DFT results

rSCAN gives Sr₂PtH₄ (space group I4/mmm, tetragonal) a formation energy of -0.70 eV per atom.